Crystal  Space group  System  Functional  Remark  Result
corundum-type Ga2O3  -  Zr incorporated on the Ga sublattice  DFT-r2SCAN  -  distance between Zr and its nearest neighbor O in the +1 charge state 2.01 Å; displacement of Zr from the lattice site in charge state +1 0.06 Å
tetragonal PbTiO3  P4mm  Zr incorporated on the Pb sublattice  DD-RSH-CAM  -  distance between Zr and its nearest neighbor O in the +2 charge state 2.13 Å; displacement of Zr from the lattice site in charge state +2 0.27 Å; distance between Zr and its nearest neighbor O in the +1 charge state 2.17 Å; displacement of Zr from the lattice site in charge state +1 0.26 Å
cubic Sc2O3  Ia-3  Zr incorporated on the Sc sublattice, substitutional site 8a, coordination number 6 with O ligands, mean bond length at the site 2.12 Å  DFT-HSE06  -  distance between Zr and its nearest neighbor O in the +1 charge state 2.09 Å; displacement of Zr from the lattice site in charge state +1 0.00 Å; distance between Zr and its nearest neighbor O in the 0 charge state 2.12 Å; displacement of Zr from the lattice site in charge state 0 0.16 Å; distance between Zr and its nearest neighbor O in the -1 charge state 2.09 Å; displacement of Zr from the lattice site in charge state -1 0.28 Å
cubic SrTiO3  -  Zr incorporated on the Ti sublattice  DFT-r2SCAN  this charge state isn't settled  distance between Zr and its nearest neighbor O in the +1 charge state 2.04 Å; displacement of Zr from the lattice site in charge state +1 0.03 Å
hafnon (HfSiO4)  -  Zr incorporated on the Hf sublattice  DD-RSH-CAM  this charge state isn't settled  distance between Zr and its nearest neighbor O in the -1 charge state 2.21 Å; displacement of Zr from the lattice site in charge state -1 0.00 Å; distance between Zr and its nearest neighbor O in the -2 charge state 2.19 Å; displacement of Zr from the lattice site in charge state -2 0.03 Å
α-TeO2  -  Zr incorporated on the Te sublattice  DFT-r2SCAN  this charge state isn't settled  distance between Zr and its nearest neighbor O in the +3 charge state 2.07 Å; displacement of Zr from the lattice site in charge state +3 0.90 Å; distance between Zr and its nearest neighbor O in the 0 charge state 1.94 Å; displacement of Zr from the lattice site in charge state 0 0.02 Å; distance between Zr and its nearest neighbor O in the -2 charge state 1.98 Å; displacement of Zr from the lattice site in charge state -2 0.15 Å
cubic Y2O3  Ia-3  Zr on Y's site, on the 8a site with 6 O neighbours at a mean 2.28 Å  DD-RSH-CAM  -  distance between Zr and its nearest neighbor O in the +1 charge state 2.12 Å; displacement of Zr from the lattice site in charge state +1 0.00 Å; distance between Zr and its nearest neighbor O in the 0 charge state 2.16 Å; displacement of Zr from the lattice site in charge state 0 0.16 Å; distance between Zr and its nearest neighbor O in the -1 charge state 2.13 Å; displacement of Zr from the lattice site in charge state -1 0.31 Å
rutile TiO2  P42/mnm  Zr on Ti's site  DFT-HSE06  this charge state isn't settled  distance between Zr and its nearest neighbor O in the +2 charge state 1.97 Å; displacement of Zr from the lattice site in charge state +2 0.50 Å; distance between Zr and its nearest neighbor O in the 0 charge state 2.06 Å; displacement of Zr from the lattice site in charge state 0 0.01 Å
cubic Dy2O3  -  Zr incorporated on the Dy sublattice, substitutional site 8a, coordination number 6 with O ligands, mean bond length at the site 2.28 Å  DD-RSH-CAM  -  distance between Zr and its nearest neighbor O in the +1 charge state 2.11 Å; displacement of Zr from the lattice site in charge state +1 0.00 Å; distance between Zr and its nearest neighbor O in the 0 charge state 2.14 Å; displacement of Zr from the lattice site in charge state 0 0.17 Å; distance between Zr and its nearest neighbor O in the -1 charge state 2.11 Å; displacement of Zr from the lattice site in charge state -1 0.31 Å
HfO2  P42/nmc  Zr incorporated on the Hf sublattice  DFT-HSE06  this charge state isn't settled  distance between Zr and its nearest neighbor O in the +2 charge state 2.01 Å; displacement of Zr from the lattice site in charge state +2 0.30 Å; distance between Zr and its nearest neighbor O in the 0 charge state 2.06 Å; displacement of Zr from the lattice site in charge state 0 0.01 Å; distance between Zr and its nearest neighbor O in the -4 charge state 2.20 Å; displacement of Zr from the lattice site in charge state -4 0.41 Å